Calculated properties

When Ti6CoIr (Pm-3) is calculated with DFT-PBE, the energy of formation is -0.35 eV per atom. We ran DFT-r2SCAN on As3Co4P9 (R3) and found that its energy of formation is -0.43 eV per atom. We ran r²SCAN+rVV10 on BiLiTe2 (P63mc) and found that its energy of formation is -0.60 eV per atom. We ran DFT-r2SCAN on MnN2Zr4 (I4/mmm) and found that its energy of formation is -1.12 eV per atom. We ran r²SCAN+U on NASICON-type lithium iron(III) phosphate and found that its energy of formation is -2.38 eV per atom. When KEuPO4 (P21/m) is calculated with r²SCAN+rVV10, the energy of formation is -2.84 eV per atom. We ran DFT-r2SCAN on Ho5In3 (C2/m) and found that its energy of formation is -0.52 eV per atom. When CsAu4Ge (Cmcm) (no spin) is calculated with DFT-r2SCAN, the energy of formation is -0.11 eV per atom. When Ag2GaLi4 (Cmmm) is calculated with r²SCAN+rVV10, the energy of formation is -0.15 eV per atom. When BCu2S4Y (Ama2) is calculated with DFT-PBE, the energy of formation is -0.84 eV per atom. When Y2Pt (Pnma) (no spin) is calculated with DFT-r2SCAN, the energy of formation is -1.00 eV per atom. We ran r²SCAN+U on F6FeK2Rb (Fm-3m) and found that its energy of formation is -2.86 eV per atom. We ran DFT-r2SCAN on anti-bixbyite beryllium phosphide and found that its energy of formation is -0.30 eV per atom. When Yb3TlH (Pm-3m) is calculated with DFT-r2SCAN, the energy of formation is -0.43 eV per atom. We ran DFT-r2SCAN on C2O6RbY (R-3m) and found that its energy of formation is -2.30 eV per atom. We ran DFT-r2SCAN on aluminum tantalate (AlTaO4) (P21/c) and found that its energy of formation is -3.14 eV per atom. When BiPd3 (Cmcm) is calculated with DFT-r2SCAN, the energy of formation is -0.23 eV per atom. When cubic Laves phase Co2Ta is calculated with DFT-PBE, the energy of formation is -0.23 eV per atom. We ran DFT-r2SCAN on LiMoO6Ta (R3) and found that its energy of formation is -2.53 eV per atom. When Ni3In2S2 (R-3m) is calculated with DFT-r2SCAN, the energy of formation is -0.49 eV per atom. We ran DFT-r2SCAN on Sr2InTcO6 (P4/m) and found that its energy of formation is -2.35 eV per atom. When BaLu2O6Yb2 (Cmcm) is calculated with DFT-r2SCAN, the energy of formation is -3.39 eV per atom. When sodium manganese trifluoride (NaMnF3) (P1) is calculated with DFT-r2SCAN, the energy of formation is -2.92 eV per atom. We ran DFT-PBE on Ti5ZnIn3 (P63/mcm) and found that its energy of formation is -0.13 eV per atom. We ran DFT-r2SCAN on GaNd2Zn (Fm-3m) and found that its energy of formation is -0.50 eV per atom. When SrPb2(PF6)F5 (P1) is calculated with r²SCAN+rVV10, the energy of formation is -3.02 eV per atom. When ThPt (Pnma) is calculated with DFT-PBE, the energy of formation is -1.20 eV per atom. We ran r²SCAN+U on Co2CsO4 (I-4) and found that its energy of formation is -1.17 eV per atom. When Gd3Li2Mg13Ru2 (P4/mmm) is calculated with DFT-r2SCAN, the energy of formation is -0.08 eV per atom. When Tl3AsSe3 (R3m) is calculated with DFT-PBE, the energy of formation is -0.27 eV per atom. When As2KSbZn4 (P4/mmm) is calculated with DFT-r2SCAN, the energy of formation is -0.31 eV per atom. We ran r²SCAN+rVV10 on SbP2Se3Cl3 (P31m) and found that its energy of formation is -0.47 eV per atom.